Calculated properties

compound & case & method & remark & result \\
\hline
monoclinic HfO2(001) after amination, with bridge-bonded NH2 at 3.8 nm⁻² and bridge-bonded OH at 3.8 nm⁻² & O atom (bonded to O, and to N of the surface) of intact adsorbed O3, at a coverage of 0.95/nm² & HSE06 ΔSCF on r2SCAN+rVV10 geometries & its lab check passed, but had no case like this; the surface is metastable, as it has a lower form; at best metastable, as a reacted form is lower; a bond of the surface opens; less sure, as electrons probably drifted into a level that the hole pulls down & O 1s binding energy (referenced to the vacuum level of the adsorbate-free surface, calibrated to one measured line) 538.63 eV; O 1s core-level shift with respect to the substrate line 3.93 eV \\
bare β-Ga2O3 (010) surface & surface O atom (bonded to Ga, and to Si of the adsorbate; 1.2 Å above the adsorbate-free surface's top heavy atom) beside reacted Si2Cl6 (split into Cl4Si2 (on O) and 2 × Cl (on Ga)), at a coverage of 0.73/nm² & HSE06 ΔSCF on r2SCAN+rVV10 geometries & its lab check passed, but had no case like this; the surface is metastable, as it has a lower form; other products may be lower & O 1s binding energy (referenced to the vacuum level of the adsorbate-free surface, calibrated to one measured line) 536.47 eV; O 1s core-level shift with respect to the substrate line 0.18 eV \\
pristine ruthenium (0001) substrate & O atom (bonded to C and Ti) of intact adsorbed Ti(OiPr)4, at a coverage of 0.63/nm² & RPBE ΔSCF on r2SCAN+rVV10 geometries & its lab check passed, but had no case like this; a charge-transfer final state, so the main line may lie higher & O 1s binding energy (referenced to the Fermi level, calibrated to one measured line) 531.25 eV \\
silanol-terminated α-quartz SiO2(0001) slab (geminal SiOH: 9.7 nm⁻²) & surface O atom (bonded to H and Si, and to Al of the adsorbate; donating an H bond to O; level with the adsorbate-free surface's top heavy atom) beside the adsorbed product of the step O-H* + AlMe3 → O-AlMe2* + CH4, at a coverage of 0.70/nm² & HSE06 ΔSCF on r2SCAN+rVV10 geometries & its lab check passed, but had no case like this; the product may have lower forms & O 1s binding energy (referenced to the vacuum level of the adsorbate-free surface, calibrated to one measured line) 539.32 eV; O 1s core-level shift with respect to the substrate line 1.34 eV \\